wurtzite GaN (space group P63mc), Ca on Ga's site next to Sc on Ga's site, charge 0, spin 1/2, about C1 symmetry, nucleus: Ga with 4 N at 1.92 to 1.96 Å, 1.96 Å from the atom with the most spin, the higher in isotropic coupling's size of 2 such by r²SCAN on HSE06 geometries -> C$_Q$(⁶⁹Ga) 18.4 MHz, Voronoi atomic spin population ρ -0.008 electrons
β-gallium sesquioxide, lithium-zirconium pair (Li$_{\mathrm{Ga}}$–Zr$_{\mathrm{Ga}}$), charge 0, spin 1/2, on the Ga site with 4 O at a mean 1.84 Å and the Ga site with 6 O at a mean 2.00 Å, about C1 symmetry, nucleus: Ga with 6 O at 1.92 to 2.07 Å, 2.0 Å from the atom with the most spin by HSE (remark: the sign means little, as η is near 1) -> C$_Q$(⁶⁹Ga) 9.08 MHz, asymmetry of the EFG tensor 0.99